crystal, case, functional, remark, bond-breaking enthalpy at 298 K [kJ mol⁻¹]
the gas-phase reaction Ti(SiCl3)Cl3 → TiCl3 + SiCl3, -, r²SCAN-D4//PBE0-D3(BJ), not checked against measurements, 173.8
gas-phase reaction AlBr3(thf) → AlBr3 + THF, thf: tetrahydrofuran, r²SCAN-D4//PBE0-D3(BJ), this method missed its lab check, 146.1